Simulation summary

intermetallic NbCo<sub>2</sub>Al(1 1 0) surface [P4/mmm] (3.9-Å-thick slab) was studied in DFT (LDA) (remark: doubtful: it includes the strain energy of another functional's geometry), where its surface energy equals 2.61 J/m².

Within DFT-PBEsol, ordered Zr<sub>0.5</sub>Ti<sub>0.5</sub>O<sub>2</sub>(1 0 0) surface [Pmn2<sub>1</sub>] (3.9-Å-thick slab) is found to have a surface energy of 0.45 J/m².

Within DFT-PBEsol, the (1 0 0) face of titanium nickel silicide (TiNiSi<sub>2</sub>) [Pmn2<sub>1</sub>] (7.6-Å-thick slab) (remark: doubtful: it includes the strain energy of another functional's geometry) is found to have a surface energy of 1.68 J/m².

Within DFT-PBE, the (110) surface of CdZnSb4 [F222] (4.6 Å film) is found to have a surface energy of 0.30 J/m².